Calculated properties

Within HSE06 on r²SCAN+rVV10 geometries, a free-standing (101) film of 8 cation layers cut from polar orthorhombic (Pca21) HfO2 (polar axis c, at -1.5% biaxial strain, bare) (remark: not checked against measurements) is found to have an energy of the equally strained crystal that it was cut from relative to the bulk monoclinic (P21/c) phase without strain of 95.0 meV per cation.